Calculations on Cu2LaAs2 (space group P-3m1) with MACE-MPA-0 (machine-learned potential) yield an enthalpy of formation of -0.6 eV atom⁻¹.
Calculations on AlZn2Ti5 (space group I4/mmm) with PET-MAD-S 1.6 (machine-learned potential) yield a lowest q = 0 optical phonon frequency ν_opt (minus sign if imaginary) of 140.1 cm-1.
Calculations on CdMn3TeO8 (space group Fdd2) with PBE+U yield a largest local spin magnetic moment μ_spin of 4.570 Bohr magnetons.
With LDA, we obtain for LiRu2Nb (space group Fm-3m) a calculated energy gap of 0.0 eV.
Calculations on PdNiK4S4 (space group C2/m) (-3.6% biaxial strain parallel to (001)) with HSE06 yield a volume per atom of 23 Å³/atom.
With HSE06, we obtain for Si2H4O2SSe (space group Pc) (with the lattice vectors of Ge2H4O2SSe) a calculated energy gap of 4.3 eV.
Calculations on HfAg2Ba2S5 (space group C2/m) with PET-MAD-S 1.6 (machine-learned potential) yield a lowest q = 0 optical phonon frequency ν_opt (minus sign if imaginary) of 26.26 cm-1.
With HSE06, we obtain for Pb6SSeTe4 (space group Cm) (-1% biaxial strain parallel to (100)) a volume per atom of 32 Å³/atom.
Calculations on AlScBaO4 (space group Imma) with r²SCAN yield a directionally averaged hole effective mass (harmonic mean) of 1.205 m0.
With LDA, we obtain for GaFe5 (space group P4/mmm) (remark: doubtful: it includes the strain energy of another functional's geometry) an enthalpy of formation of 0.0 eV atom⁻¹.
With r²SCAN, we obtain for BiCdAsO5 (space group P-1) (+3% biaxial strain parallel to (001)) an a of 5.658 Å, a lattice parameter b of 7.201 Å, a c of 7.000 Å, a density ρ of 6.504 g/cc, a mean NN distance of 1.872 Å and a shortest bond length from O to its first coordination sphere of 1.690 Å.
Calculations on Be2KF5 (space group C2) with r2SCANh yield a calculated energy gap of 9.1 eV.
With LDA, we obtain for Mo3NbS4Se4 (space group P-6m2) a D(E) averaged from about 0.4 eV below to about 0.4 eV above EF of 0.231 states/eV per atom.
Calculations on SnCa6Sr6Si5 (space group P-6) (+0.75% biaxial strain parallel to (0001)) with PBE0 yield a calculated energy gap of 1.0 eV.
With PET-MAD-S 1.6 (machine-learned potential), we obtain for BaCF (space group C2/m) a Voigt–Reuss–Hill shear modulus of 20.16 GPa, a Hill Young's modulus EH of 53.06 GPa, a Poisson's ratio (Voigt–Reuss–Hill average) of 0.316, an isotropic aggregate VP of 4.159 km/s, an isotropic aggregate VS of 2.158 km/s and a Debye temperature (elastic) of 258.5 K.
Calculations on CdNi3 (space group Pmm2) with GGA-PBEsol yield a mean NN distance of 2.487 Å, an a of 2.649 Å, a lattice parameter b of 4.184 Å, a c of 4.517 Å and an average of the 12 shortest interatomic distances from the Cd site of 2.631 Å.